Computed values

We ran PBEsol on HSE06 geometries on the germanium-fluorine pair (Ge<sub>La</sub>–F<sub>O</sub>) in A-La<sub>2</sub>O<sub>3</sub> (charge +1, spin 1/2, on the O site with 6 La at a mean 2.73 Å, about Cs symmetry, nucleus: La with 7 O at 2.36 to 2.78 Å, 3.92 Å from the atom with the most spin, mean of 2 alike) (remark: this charge is never the stable one; the isotropic part lacks core polarization) and found that its ¹³⁹La isotropic hyperfine coupling constant is 12.0 MHz and its ¹³⁹La dipolar hyperfine term A<sub>dip</sub> (A∥ = A<sub>iso</sub> + 2A_dip) is 1.61 MHz.